Calculated properties

the reaction Ru(dmbd)(CO)3* → Ru(CH3C(CH)C(CH2)CH3)(CO)3* + H* on Ru(0001) precovered with 10.1 H per nm², 1.59 nm² cell, dmbd: 2,3-dimethylbutadiene by rev-vdW-DF2 (remark: this method missed its lab check on clean surfaces' barriers; the search may have missed a lower arrangement of the layer) -> activation barrier from the adsorbed reactant 0.66 eV, energy of the transition state relative to the gas-phase reactant -2.47 eV
the reaction BHI* → BI* + H* on Mo(321) by optB88-vdW//rev-vdW-DF2 (remark: the same calculation in rev-vdW-DF2 missed its lab check; a lower path, on which other bonds change too, may exist; further bonds break past the saddle) -> activation barrier from the adsorbed reactant 0.76 eV
cyclo[C(CH2CH3)(O)CHCHCHCH]* → EtCp* + O* on Rh(211) by RPBE//rev-vdW-DF2 -> activation barrier from the adsorbed reactant 0.66 eV